Simulation summary

According to r2SCAN+rVV10, the reaction B-O + NH3 → B-NH2 + H-O of one molecule with one B-O bond in borophosphosilicate glass with three B and two P to 14 Si (modelled as Si28B6P4O75) (at one 1.38 Å bond picked for a low transition state, with the attacked B bonded to 3 O, and the leaving O to 1 B and 1 P at an angle of 140° to the bond, at the transition state) (remark: the glass is a bond-switching model; other bonds change too) has a q_Bader(attacked B) of 2.40 e, a net Bader charge on the departing O of -1.51 e, a QTAIM charge of the molecule's N atom of -1.47 e and a Bader charge on the transferred H atom of 0.55 e. According to r2SCAN+rVV10, the reaction B-N + HF → B-F + H-N of one molecule with one B-N bond in amorphous sp²-BN (for one 1.42 Å B–N linkage taken as typical, its target B having 3 bonds to N and its leaving N bridging 3 B at 102° and 115° to the linkage, computed before adding the molecule) (remark: the glass is a bond-switching model) has a q_Bader(attacked B) of 2.28 e and a net Bader charge on the departing N of -2.28 e. At the r2SCAN+rVV10 level, the reaction B-C + H2 → B-H + H-C of one molecule with one B-C bond in non-crystalline SiBCN with 8 atom % H (represented by Si₂₈B₂₄N₅₄C₈H₁₀) (at one 1.42 Å bond picked for a low product, with the attacked B bonded to 1 N and 1 C, and the leaving C to 1 B and 2 Si at angles of 117° and 125° to the bond, before the molecule comes) (remark: the glass is a bond-switching model) shows a q_Bader(attacked B) of 2.06 e and a net Bader charge on the departing C of -2.62 e.